When F1 H3 Na4 (space group P4/mmm) (+1.5% shear strain between [110] and [001]) is calculated with DFT-PBEsol, the mean distance to the nearest neighbour is 2.349 Å, the shortest distance from H to its first shell of neighbours is 2.350 Å and the longest distance from H to its first shell of neighbours is 2.407 Å.